Simulation summary

When Fe<sub>2</sub>KSbO<sub>5</sub> in No. 13 is calculated with r2SCAN+U, the ρ is 4.31 g/cm3 and the energy above the convex hull of competing phases is 63 meV per atom.

We ran DFT-r2SCAN on GaFe<sub>3</sub>O<sub>6</sub> in No. 7 and found that its ρ is 5.58 g/cm3, its energy above the convex hull of competing phases is 25 meV per atom and its cohesive energy of the solid is 5.15 eV atom⁻¹.